r²SCAN gives Mg2Ge2As3P (C2) a largest longitudinal e of 0.10 C/m², a largest longitudinal d of 1.3 pC/N, a largest shear d of 2.7 pC/N, a size of hydrostatic d of 0.3 pC/N, a largest longitudinal g of 12.5 mV m/N and a largest thickness coupling k2 of 0.1 %. r²SCAN predicts that V$_{5}$Rb$_{3}$O$_{14}$ (P31m) has a largest longitudinal e of 0.50 C/m², a largest longitudinal d of 14.5 pC/N, a largest shear d of 25.3 pC/N, a size of hydrostatic d of 12.1 pC/N, a largest longitudinal g of 274 mV m/N and a largest thickness coupling k2 of 7.7 %. r2SCAN+rVV10 and r2SCAN gives BeCd$_{3}$Te$_{4}$ (P$\bar{4}$3m) a largest longitudinal e of 0.06 C/m², a largest longitudinal d of 1.3 pC/N, a largest shear d of 2.3 pC/N, a size of hydrostatic d of 0.0 pC/N, a largest longitudinal g of 14.8 mV m/N and a largest thickness coupling k2 of 0.1 %. r²SCAN gives Al$_{2}$InN$_{3}$ (Cmc2$_{1}$) a largest longitudinal e of 1.48 C/m², a largest longitudinal d of 6.0 pC/N, a largest shear d of 7.6 pC/N, a size of hydrostatic d of 0.7 pC/N, a largest longitudinal g of 55.1 mV m/N and a largest thickness coupling k2 of 6.3 %. r²SCAN predicts that ZnSr$_{2}$Ge$_{2}$OS$_{6}$ (P$\bar{4}$2$_{1}$m) has a largest longitudinal e of 0.17 C/m², a largest longitudinal d of 3.8 pC/N, a largest shear d of 7.6 pC/N, a size of hydrostatic d of 0.0 pC/N, a largest longitudinal g of 49.3 mV m/N and a largest thickness coupling k2 of 0.5 %. r2SCAN+rVV10 and r2SCAN gives MoWSeS$_{3}$ (P$\bar{6}$m2) a largest longitudinal e of 0.09 C/m², a largest longitudinal d of 0.5 pC/N, a largest shear d of 1.0 pC/N, a size of hydrostatic d of 0.0 pC/N, a largest longitudinal g of 3.9 mV m/N and a largest thickness coupling k2 of 0.0 %. r2SCAN+rVV10 and r2SCAN gives SnCdAg$_{2}$Se$_{2}$S$_{2}$ (C2) a largest longitudinal e of 0.35 C/m², a largest longitudinal d of 9.8 pC/N, a largest shear d of 18.5 pC/N, a size of hydrostatic d of 0.0 pC/N, a largest longitudinal g of 95.1 mV m/N and a largest thickness coupling k2 of 1.5 %. r2SCAN+U and HSE06 predicts that IrCrSrO$_{6}$ (P312) has a largest longitudinal e of 0.19 C/m², a largest longitudinal d of 1.3 pC/N, a largest shear d of 3.3 pC/N, a size of hydrostatic d of 0.0 pC/N, a largest longitudinal g of 9.4 mV m/N and a largest thickness coupling k2 of 0.1 %.